DFT results

Ca2RhHfO6 [P21/c, #14] was studied in r2SCAN, where its logarithmic derivative of the magnetic moment with respect to volume equals 0.11 and its K equals 180 GPa. Within r2SCAN, orthorhombic Mg$_8$IrZn$_2$ [Imm2] is found to have an unscreened plasma energy of the conduction electrons of 5.45 eV, a lowest unscreened intraband plasma energy over electric-field directions of 4.65 eV, a lowest plasmon excitation energy of 12.22 eV, a localized surface plasmon resonance quality factor −ε$_1$/ε$_2$ at 633 nm of 0.87, a solar absorptance α$_s$ (opaque) of 25 % and a visible transmittance T$_{vis}$ at a film thickness of 10 nm of 22 %.